Calculated properties

According to HSE06-D3(BJ), the band of the rock of NH2 bonded to Hf (mixed with the Hf-N stretch of NH2 bonded to Hf; 2 modes per cell) at the reacting site after the step O-HfBr3* + NH3 → O-HfBr2(NH2)* + HBr (earlier: HfBr4 binds at O-H and loses Br as HBr) on low-cristobalite SiO₂(101) (single-silanol coverage: 4.9 nm⁻²) (1.6 nm² surface cell) (remark: not checked against measurements; the product may have lower forms; less sure, as it couples to atoms that were held) has an infrared intensity (per cell, field normal to the surface) of 3.5 km/mol.
At the DD-r2SCAN level, a substitutional Mg dopant paired with a substitutional S dopant in cubic carbon (Fd3̄m) (lowest formation energy configuration for each q) (remark: the spin is unsure) shows a relaxation volume (charge +2, Fermi level at the valence band top) of 16.6 Å³, a relaxation volume (charge +2, Fermi level at the conduction band bottom) of 18.4 Å³, a slope of the formation energy with tensile biaxial strain in the (001) plane (charge +2, Fermi level at the valence band top, minimum over orientations) of -886 meV/%, a slope of the formation energy with tensile biaxial strain in the (001) plane (charge +2, Fermi level at the valence band top, maximum over orientations) of -861 meV/%, a slope of the formation energy with tensile strain under uniaxial stress along [110] (charge +2, Fermi level at the valence band top, minimum over orientations) of -526 meV/% and a slope of the formation energy with tensile strain under uniaxial stress along [110] (charge +2, Fermi level at the valence band top, maximum over orientations) of -327 meV/%.
At the RPBE//rev-vdW-DF2 level, the reaction Ni(tmeda)Cl2* + H* → Ni(tmeda)Cl* + HCl* on Al-terminated Ni2Al3(10-11) (tmeda: tetramethylethylenediamine) (remark: the path may rise further; only an estimate, as no saddle converged) shows an activation barrier from the separately adsorbed reactants of 2.60 eV.
According to r2SCAN+rVV10//rev-vdW-DF2, Mo(CH2CHCH2)3(CH2CHCH) adsorbed on Mo(110) precovered with 9.1 O per nm² (1.75 nm² cell) (remark: the same calculation in rev-vdW-DF2 missed its lab check on clean surfaces) has a formation energy (against Mo(s), CH4(g) and H2(g)) of 11.47 eV and a change in adsorption energy from the clean surface (positive if weaker) of 3.43 eV.
At the r2SCAN+rVV10 level, the reaction 1/2 S2(g) → S(surface) on S adsorbed on clean TiN(100), coverage 5.6 nm⁻² (0.71 nm² supercell) (remark: not checked against measurements; a rebuilt layer, which a real surface needn't reach) shows a mean reaction energy (from zero up to this coverage) of -1.50 eV and a mean reaction energy (from 2.8 per nm² up to this coverage) of -1.43 eV.
According to DFT-PBEsol, hexagonal cobalt (P6₃/mmc) (constant hydrostatic P = 8 GPa, tension ∥ [0001], other σij relaxed, σ and ε referenced to the state under P alone) (remark: past the first instability in PBEsol) has a transverse strain (along [2-1-10], at 27.5% tensile strain) of -3.5 %, a transverse strain (along [2-1-10], at 30% tensile strain) of -3.7 %, a transverse strain (along [2-1-10], at 32.5% tensile strain) of -3.9 %, a transverse strain (along [2-1-10], at 35% tensile strain) of -4.0 % and a transverse strain (along [2-1-10], at 37.5% tensile strain) of -4.1 %.
At the DFT (r2SCAN) level, Cr_Ge at the 30° Shockley partial in cubic germanium (Fd3̄m) (Burgers vector 1/6⟨112⟩, line along ⟨110⟩, glide plane (111), core structure: glide set, with its core atoms paired along the line, one defect per 16.1 Å of line) (remark: this method missed its lab check in Si) shows a binding energy to the dislocation (positive if they attract, Fermi level 0.09 eV above the valence band) of 0.56 eV and a binding energy to the dislocation (positive if they attract, Fermi level 0.23 eV above the valence band) of 0.70 eV.
At the DFT (r2SCAN) level, Sb on Ir's site in Ir (Fm-3m) (remark: not checked against measurements) shows a solution energy (against bulk Sb) of 1.18 eV.
According to r2SCAN on HSE06 geometries, Si on C's site next to interstitial F in 4H-SiC (P63mc) (4H polytype, charge 0, spin 1/2, on the hexagonal site of C, about Cs symmetry, nucleus: Si with 3 C at 1.84 to 1.86 Å and 1 Si at 2.24 Å, 2.24 Å from the atom with the most spin) (remark: this charge is never the stable one; the isotropic part lacks core polarization) has an isotropic ²⁹Si hyperfine coupling a of -111 MHz and an axial ²⁹Si hyperfine coupling b (A∥ = a + 2b) of -35.3 MHz.
According to RPBE//rev-vdW-DF2, SiH₃SiHSiH₃ adsorbate on the Si-terminated (111) surface of CoSi₂ precovered with 3.4 C₂H₅C₅H₄ per nm² (supercell area of 1.49 nm²) (remark: the same calculation in rev-vdW-DF2 missed its lab check on clean surfaces; an adsorbate has partly split; a bond is so stretched that an adsorbate may be little more than its pieces; an adsorbed state may be short-lived; the layer has a lower arrangement that the search missed; the clean surface was searched harder than the layer; the clean surface's cell may differ in width) has a change in adsorption energy from the clean surface (positive if weaker) of 2.88 eV.
According to r2SCAN+rVV10, the band of the antisymmetric W-O stretch of O bonded to Si and three W (the lower in wavenumber of 2 such; one mode per cell) at the reacting site after the step SiMe3(NMe2) → SiMe3* + NMe2* on W(110) bearing 0.5 ML O at threefold hollow sites in a (2×1) arrangement (1.1 nm² surface cell) (remark: the product may have lower forms) has a mean length of the stretching bonds of 2.267 Å, a Cartesian force constant between the bond's two atoms (along the bond) of 2.4 eV/Å² and a share of the named motion in the band of 67 %.
At the DD-r2SCAN level, C on N's site next to P on Si's site in Si2N2O (Cmc21) (in its lowest form at each charge) (remark: not checked against measurements) shows a relaxation volume (charge +1, Fermi level at the valence band top) of -2.4 Å³ and a relaxation volume (charge +1, Fermi level at the conduction band bottom) of 7.8 Å³.
According to r2SCAN+rVV10, the reaction Al-O + HBr → Al-Br + H-O of one molecule with one Al-O bond in amorphous phase of Al₃O₃N (at one 1.76 Å bond picked as typical, with the attacked Al bonded to 2 O and 2 N, and the leaving O to 3 Al at angles of 93° and 137° to the bond, in the product) (remark: a learned potential made the glass; other bonds change too; the attacked bond doesn't fully break) has a distance from the attacked Al to the leaving O of 1.93 Å, a distance from the attacked Al to the molecule's Br of 2.72 Å, a distance from the molecule's Br to the transferred H of 3.05 Å and a distance from the leaving O to the transferred H of 0.99 Å.
According to RPBE, three-coordinated Si defect (2 × Si, 1 × O neighbors) near the interface of Si(001) with HfO₂ (0.6 Å into the Si from interface 2, the lower (001) face of Si against HfO2, total charge 0, reaction: among the atoms of Si• + HF, a step that breaks Hf-F and O-Hf and forms Si-F) (remark: one path at one site in one model; a more direct path may be much lower; the reactants have a lower arrangement; not checked against measurements) has a forward barrier of 0.47 eV.
At the rev-vdW-DF2//r2SCAN+rVV10 level, the etch step (*N)GeF3 + HF(g) → *NH + GeF4(g) (HF breaking the last Ge-N back bond; once the site has reacted with 2 HF; Ge in place of the reacting Si atom; the site also has a dative bond to *NH; the site also has a dative bond to *NH2) on (0001) face of beta-Si₃N₄ carrying 6.0 NH₂ and 6.0 NH groups per square nanometer (cell area 1.50 nm²) (remark: r2SCAN+rVV10 missed its lab check on barriers; a higher saddle may lie on the way; other bonds change too; the by-product is still bonded; the reference surface relaxed to a lower form) shows a reverse barrier (from the adsorbed products) of 1.76 eV.
At the PBE0-D3(BJ) on r2SCAN+rVV10 geometries level, the reaction Si-O + NH3 → Si-NH2 + H-O of one molecule with one Si-O bond in non-crystalline SiOₓ of composition x = 1.5 (Si₄₄O₆₆ cell) (at one Si–O bond (1.63 Å) chosen for its low-lying transition state, where the attacked Si has 3 O and 1 Si neighbors and the leaving O has 2 Si neighbors and a bond angle of 157°) (remark: the glass is a bond-switching model) shows a computed gap of the cell at Γ (before the molecule comes) of 4.58 eV, a computed gap of the cell at Γ (with the molecule beside it, before it reacts) of 4.63 eV and a computed gap of the cell at Γ (in the product) of 4.54 eV.
According to hybrid DFT (HSE06), Cl incorporated on the O sublattice paired with F incorporated on the O sublattice in monoclinic zirconia (P2₁/c) (-1 charge state, spin-1/2, at O sites with 3 and 3 Zr neighbors at average distances of 2.09 and 2.09 Å respectively, near-C1 symmetry) (remark: this charge is never the stable one) has a net spin on all the Cl atoms of 0.01 electrons, a net spin on all the F atoms of 0.00 electrons, a net spin on all the O atoms of 0.29 electrons and a net spin on all the Zr atoms of 0.69 electrons.
At the DFT (r2SCAN) level, Cr on Ti's site in anatase TiO2 (I41/amd) (net spin 2 μB at charge 0 and 3 μB at charge -1) (remark: this method missed its lab check) shows a transition level above valence band (0/-1) of 1.45 eV and a transition level below conduction band (0/-1) of 1.07 eV.
According to HISS, a Ga vacancy near the interface of pseudomorphic Al0.25Ga0.75N on GaN(0001) (1.6 Å into the GaN from interface 2, the N face, (000-1), of GaN against Al0.25Ga0.75N, at a site bonded to 4 N) (remark: one site in one model; a metastable level in HSE06; the defect moves or rebonds away from this site; the same calculation in HSE06 missed its lab check) has a transition level above valence band of GaN (+3/+2) of 1.63 eV.
According to hybrid DFT (HSE06), an Ag interstitial in tetragonal perovskite barium titanate (remark: the perfect host is probably unstable at 0 K) has a distance from the Ag atom to its nearest neighbour, O (charge +3) of 1.96 Å, a distance from the Ag atom to its nearest neighbour, O (charge +2) of 2.08 Å and a distance from the Ag atom to its nearest neighbour, O (charge +1) of 2.17 Å.
At the B3LYP-D4/C-PCM level, the aqueous cleavage of the In-O bond of In(OH)2(H2O)-OSn(OH)3 (a cluster model of an oxide of In, Ga, Zn or Sn, such as IGZO or ITO) by H2O2 (keeping its O-O bond) (3 added explicit waters, c(etchant) = 1 mol/L, via initial addition of the new group to the metal) (remark: this method missed its lab check; the metal has fewer neighbors than in many solids, so may react far more easily than its film; the metal may hold too few waters; ωB97M-V's barriers on metals are below measured ones; forms with a further bridge, which can be much lower, were left out) shows a Gibbs energy rise at 25 °C (between the two points that set ωB97M-V's barrier) of 59.0 kJ/mol.
At the RPBE level, BaF2 (Fm-3m) (fluorite-type structure, in shear on (001) along [100], other stresses relaxed) (remark: past the first instability in r2SCAN) shows a true shear stress (at 31.5% shear strain) of 4.93 GPa, a true shear stress (at 35% shear strain) of 5.07 GPa, a true shear stress (at 38.5% shear strain) of 5.10 GPa, a true shear stress (at 42% shear strain) of 5.00 GPa and a true shear stress (at 45.5% shear strain) of 4.82 GPa.
At the ωB97M-V/SMD//B3LYP-D4 level, the NH₃-assisted hydrolysis of the Si–H bond in Si(OH)₃-H in aqueous solution (associative alternative to the lowest reaction path identified, at 1 M etchant with 3 more explicit waters) (remark: this method missed its lab check) shows a Gibbs energy barrier at 25 °C (largest rise from the reactants or any minimum reached first) of 82.8 kJ/mol.
At the DFT (r2SCAN) level, an O atom (neighbours Ga at 1.84 Å (which has 3 O), Zn at 1.94 Å (4 O), In at 2.08 Å (5 O); 2.92 Å from the defect) at an O vacancy holding one H (charge 0; as H on metal; the missing O was bonded to 2 Ga and 1 Zn; nearest metals Ga at 1.7 Å, Zn at 2.0 Å, Ga at 2.3 Å, Zn at 3.2 Å and Ga at 3.3 Å) in amorphous In-Ga-Zn oxide (In:Ga:Zn = 1:3:6) (remark: not checked against measurements; a learned potential made the glass; this form is never the stable one in HSE06) shows an isotropic ¹⁷O hyperfine coupling of -34.8 MHz, a principal ¹⁷O hyperfine value (smallest in size) of -17.1 MHz, a principal ¹⁷O hyperfine value (middle in size) of -17.6 MHz and a principal ¹⁷O hyperfine value (largest in size) of -69.8 MHz.
According to RPBE at r2SCAN's lattice, Al incorporated on the Hf sublattice paired with N incorporated on the O sublattice in HZO (Pc) (polar orthorhombic phase, Hf and Zr in alternate (001) planes, charge +3, at a 3-fold site of O, C1 symmetry, local vibrational mode: the highest of 2) (remark: its lab check passed, but had no case like this) has a harmonic wavenumber of 1122 cm-1.
According to harmonic transition-state theory on r2SCAN+rVV10//rev-vdW-DF2, the reaction CH3CH* → CH3* + CH* on Al/Cu-terminated η2-CuAl(001) (axes b < c < a) (remark: the same calculation in rev-vdW-DF2 missed its lab check on barriers) has a log10 of the forward rate constant in s⁻¹ (200 °C) of -6.6, a log10 of the forward rate constant in s⁻¹ (300 °C) of -3.2, a log10 of the forward rate constant in s⁻¹ (400 °C) of -0.7 and a log10 of the backward rate constant in s⁻¹ (300 °C, per site at unit coverages) of -6.5.
According to PBEsol ΔSCF on r2SCAN+rVV10 geometries, a surface Zn atom (bonded to 3 O, and to N of the adsorbate; 1.2 Å below the adsorbate-free surface's top heavy atom) beside intact adsorbed SiMe3(NMe2) on hydroxylated wz-ZnO(0001) (5.6 μ-OH nm⁻²) (areal coverage of 0.92 per square nanometer) (remark: its lab check passed, but had no case like this; the slab has an unscreened polarization field; the slab's own field lowers the top's lines by roughly 0.2 eV against the substrate's; a bond of the surface opens) has a core-level Zn 2p3/2 binding-energy shift (relative to the substrate's own line) of 0.62 eV.
At the rev-vdW-DF2 level, the reaction Si3H8* → SiH3SiHSiH3* + H* on Si-terminated MnP-type RhSi(011) (axes b < a < c) precovered with 4.4 CH2CHCH2 per nm² (supercell area of 1.58 nm²) (remark: this method missed its lab check on clean surfaces' barriers; the layer rearranges into a higher form than its reference, and a lower one may exist; a pose with a barely broken bond is lower; an adsorbed state may be short-lived; the saddle has no imaginary mode on a rigid slab; the barrier may be too low, as DFT didn't follow the whole path) shows a reverse activation barrier from the separately adsorbed products of 1.69 eV.
According to r2SCAN+rVV10, a short-circuited Nb(001)/Hf₀.₅Zr₀.₅O₂(001)/Nb(001) capacitor with the film in the ferroelectric Pca2_1 phase (8 cation planes thick, ordered alloy, bcc Nb strained to fit the film, abrupt single-domain model, polarization counted from cubic fluorite, planes counted from the interface that the polarization points away from) (remark: not checked against measurements) has a density of states at the Fermi level in cation plane 7 of 0.017 per eV per cation and a density of states at the Fermi level in cation plane 8 of 0.28 per eV per cation.
According to RPBE, Zn diffusion along the coincidence interface of Cu(111) with Al-terminated α-Al2O3(0001) (matched at 13:4 surface cells, rotated by 13.9°, Al2O3 strained by -4.2% and -4.2%) (remark: the same calculation in r2SCAN missed its lab check; an idealized interface; metastable, as the host can rebuild around the defect; the cell's two interfaces act on each other across the thin layer) has an energy of the pair of substitutional Zn and a vacancy on Cu sites above the most stable state of Zn there of 0.00 eV and an energy of the Zn interstitial or interstitialcy above the most stable state of Zn there of 0.67 eV.
At the DFT-PBEsol level, N incorporated on the S sublattice paired with N incorporated on the S sublattice in 2H-molybdenum disulfide (P6₃/mmc) (2H polytype at the experimental lattice, D3h defect in the 0 charge state) (remark: the structure may be metastable in r2SCAN) shows a bond length N-N (at the defect) of 1.501 Å.
According to r2SCAN-D4//ωB97X-D3(BJ), the ligand-exchange pathway from IrCl₃ + SiH₂Cl₂ to IrHCl₂ + SiHCl₃ in the gas phase (remark: not checked against measurements; strong spin-orbit coupling is left out) has a reaction enthalpy at 298 K of -112.1 kJ/mol.